According to GGA-PBEsol, Y2ScInGa2N6 in Cm (remark: doubtful: the cell and its end members may not have kept one structure) has a mixing enthalpy with respect to Cm Sc3InGa2N6 and Cm Y3InGa2N6 of 18.77 meV atom⁻¹.
According to HSE, YSc2InGa2N6 in Cm (remark: doubtful: it includes the strain energy of another functional's geometry) has a mixing enthalpy with respect to Cm Sc3InGa2N6 and Cm Y3InGa2N6 of 29.45 meV atom⁻¹.